First-principles data

1. NaLaO2, (110)-cut slab, around 8 angstroms thick, outermost lanthanum swapped out for dysprosium: r²SCAN magnetization M 0.50 μB per atom